Computed values

compound  symmetry  case  functional  lattice constant a [Å]  lattice constant b [Å]  lattice constant c [Å]  mean distance from the doped site to its 4 nearest neighbours [Å]  change in volume per atom [%]
HfSi2N4  Imma, orthorhombic  Sb incorporated on the Si sublattice (4-fold site), 12.5% Sb-doped  r2SCAN  5.753  5.982  8.724  2.111  7.430
Ge2SiN4  Pm, monoclinic  Sb incorporated on the Si sublattice (site 1 of 2), 25% Sb-doped  PBE  8.132  3.117  8.045  2.077  4.652